First-principles data

Q: What does SevenNet-l3i5 (machine-learned potential) give for TiSnS4 (Imma) (at 1 GPa)?
A: The mean atomic volume is 22 Å3/atom.

Q: What does PBE give for Tl2CrMnCl6 (P4/mmm) (-3% uniaxial strain along [100])?
A: The mean atomic volume is 25 Å3/atom.

Task: estimate the PBE result for CaPbSn2O6 (P4/mmm).
Answer: mean atomic volume 14 Å3/atom

Q: What does PBE give for ZnSnN2 (zinc tin nitride) (Cm)?
A: The mean atomic volume is 14 Å3/atom.

Q: What does PET-MAD-S 1.6 (machine-learned potential) give for Hf4AlN3 (P63/mmc) (+1.5% biaxial strain in the (0001) plane)?
A: The mean atomic volume is 14 Å3/atom.

Task: estimate the PBE result for filled skutterudite LaRu4P12 (-0.5% biaxial strain in the (001) plane).
Answer: mean atomic volume 16 Å3/atom

Q: What does SevenNet-0 (machine-learned potential) give for TiCoNiSi6 (P3m1) (+1% uniaxial strain along [1-100])?
A: The mean atomic volume is 14 Å3/atom.

Q: What does MACE-MPA-0 (machine-learned potential) give for In3GaS6 (R3) (-3% biaxial strain in the (0001) plane)?
A: The mean atomic volume is 21 Å3/atom.